First-principles data

## LuSc2ZnN (space group P4/mmm)
HSE06 results
density of states within about 0.2 eV of the Fermi energy: 0.287 states/eV per atom
isotropic shear modulus μ (Hill approximation): 86.13 GPa
Young's modulus (Voigt–Reuss–Hill average): 203.7 GPa
stiffness matrix element C11: 209.7 GPa
stiffness matrix element C12: 66.85 GPa
stiffness matrix element C13: 44.50 GPa

## Al₃Cu₄ (space group I4/mmm, no. 139)
rVV10 results
density of states within about 0.2 eV of the Fermi energy: 0.201 states/eV per atom